Calculated properties

An O atom (neighbours Zn at 1.90 Å (which has 4 O), In at 2.08 Å (4 O), In at 2.18 Å (5 O); 2.62 Å from the defect) at interstitial H (charge -1; as H on metal; nearest metals In at 1.9 Å, In at 2.1 Å, Ga at 3.1 Å, Ga at 3.1 Å and Zn at 3.4 Å) in reduced-density amorphous InGaZnO$_{4}$ (ρ = 5.24 g cm⁻³) was studied in r2SCAN (remark: not checked against measurements; a learned potential made the glass; usually not the lowest form at this charge; without the cell's charged background, about 0.2 eV higher per unit of positive charge; with the core hole its sign may differ), where its O 1s XPS binding energy shift (initial-state approximation) referenced to the mean of all O sites in the defect-free film equals -0.89 eV and its ΔE$_{B}$(O 1s, initial state) with respect to the same site in the defect-free cell equals -0.64 eV.

Within r2SCAN, interstitial hydrogen in amorphous indium gallium zinc oxide (In:Ga:Zn = 2:3:1) (remark: a learned potential made the glass; not checked against measurements; the RPA puts such levels lower in energy) is found to have a standard deviation across defect sites of the +1/-1 thermodynamic transition level (non-hydride configurations excluded at charge -1) of 0.22 eV.

A free-standing [110] NW (diameter 0.44 nm) of tantalum (Ta) (Im$\bar{3}$m, no. 229) (4 atoms/cell, 300 K, I ∥ wire axis) was studied in PBEsol + non-self-consistent spin-orbit coupling on rescaled r²SCAN geometries (remark: not checked against measurements; run without spin, though it may be magnetic), where its Sharvin conductance equals 4.00 G₀, its area-normalized ballistic conductance equals 2.03 ×10¹⁵ S/m², its ballistic conductance per area normalized to the bulk value equals 1.13 and its σ/σ$_{bulk}$ (same constant τ) equals 1.00.

An O atom (bonded to 2 In and 2 Zn; 3.31 Å from the defect) at an O vacancy (charge +2; the missing O was bonded to 2 In and 2 Zn; nearest metals Zn at 1.8 Å, In at 2.3 Å, Zn at 2.9 Å, In at 2.9 Å and Zn at 3.2 Å) in amorphous In-Ga-Zn oxide (In:Ga:Zn = 2:1:2) was studied in r2SCAN (remark: such values missed their lab check; a learned potential made the glass), where its C_Q (e²qQ/h) of ¹⁷O equals -1.33 MHz and its quadrupole asymmetry parameter η equals 0.76.

A surface O atom (bonded to 3 Hf, and to Si of the adsorbate; 1.2 Å below the adsorbate-free surface's top heavy atom) beside reacted SiH3Cl (split into SiH3 (on Hf and O) and Cl (on Hf)) on hydroxylated monoclinic HfO$_{2}$($\bar{1}$11) surface (2.3 terminal OH/nm², 2.3 bridging OH/nm²) (adsorbed at a surface density of 0.76 × 10¹⁴ per cm²) was studied in r²SCAN+rVV10 (remark: other products may be lower), where its min. O-Hf bond distance equals 2.24 angstrom, its longest O–Hf bond length equals 2.34 angstrom and its length of the O-Si bond to the adsorbed species equals 1.83 angstrom.

Within HSE06 ΔSCF on r²SCAN+rVV10 geometries, a Cl atom (in Cl2MoO; bonded to Mo) of the adsorbed product of the step O-MoOCl3* + H → O-MoOCl2* + HCl (earlier: MoOCl4 binds at O-H and loses Cl as HCl) on α-cristobalite SiO2(101) with 4.9 single silanols per nm² (coverage 0.61 per nm²) (remark: its lab check passed, but had no case like this; the product may have lower forms) is found to have a Cl 2p3/2 core ionization energy (relative to the vacuum level of the surface with no adsorbate, calibrated using one experimental peak) of 204.42 eV.

Within transition-state theory on optB88-vdW//r²SCAN+rVV10 (no better than guessing on published processes), the initial uptake of bis(ethylcyclopentadienyl)ruthenium with no inhibitor on Ru(0001), with a quarter layer of O in hcp hollows (2×2) versus methylated amorphous SiO2 (a model of SiOCH), with 2.8 Si-CH3 and 1.4 OH per nm² (precursor pressure of 10 Pa) (remark: r2SCAN+rVV10 missed its lab check on sticking probabilities; first steps on ideal surfaces, not a film's selectivity; one patch of a glass that a learned potential made; the limits are for a further step that takes 1 s or no time; the slab may have a lower form; this approach missed its lab check on selectivity; uptake on O-covered Ru may be too high; uptake on SiOCH may be too high) is found to have a lower limit of log10 of the uptake rate on O-covered Ru over that on SiOCH (150 °C) of 14.4 and a upper limit of log10 of the uptake rate on O-covered Ru over that on SiOCH (150 °C) of 18.1.

Within HSE06 on r²SCAN+rVV10 geometries, an anatase TiO$_{2}$ supercell of 12 formula units with 2 Ti replaced by Er and 1 O vacancy (energetically preferred among sampled configurations, mechanically free) (remark: the same calculation in r2SCAN+rVV10 missed its lab check; the rutile cell can't hold a distortion that may lower it; these methods wrongly put other TiO2 phases below rutile) is found to have an E − E$_{rutile}$ of -98.0 meV per formula unit.